When CsIBr [C2/m, #12] (C2/m ordered phase, 100% dissimilar pairs) is calculated with MACE-MPA-0 (machine-learned potential), the heat of formation is -1.35 eV atom⁻¹.
When Hf2Ag4Se5S [Pm, #6] is calculated with PBEsol, the heat of formation is -0.66 eV atom⁻¹.
When Fe2Au5Si [Pbam] is calculated with HSE06 (remark: not the ground state; doubtful: it includes the strain energy of another functional's geometry), the heat of formation is 0.05 eV atom⁻¹.
We ran HSE06 on BiTi2Sc2Sb [Cmcm, #63] (remark: doubtful: it includes the strain energy of another functional's geometry) and found that its heat of formation is -0.64 eV atom⁻¹.
We ran PBEsol on CrP2 [P-6m2, #187] and found that its heat of formation is -0.45 eV atom⁻¹.
When Ti2AuAg [Pmma] is calculated with MACE-MPA-0 (machine-learned potential), the heat of formation is -0.25 eV atom⁻¹.
When Cu3Cd3TeS3Se2 [Cm, #8] is calculated with SevenNet-l3i5 (machine-learned potential), the heat of formation is -0.32 eV atom⁻¹.
When PbSn4Se5 [R-3m] is calculated with TM, the heat of formation is -0.47 eV atom⁻¹.
When Ag2CaLi2P2 [R-3m, #166] is calculated with PET-OMAD-S (machine-learned potential), the heat of formation is -0.65 eV atom⁻¹.
When Al3MoTi4 [P4/mmm, #123] is calculated with r²SCAN, the heat of formation is -0.36 eV atom⁻¹.
We ran PBEsol on Ga4In3NAs6 [R3m, #160] and found that its heat of formation is -0.08 eV atom⁻¹.
We ran LDA on AlInTe2 [R3m, #160] (remark: doubtful: it includes the strain energy of another functional's geometry) and found that its heat of formation is -0.27 eV atom⁻¹.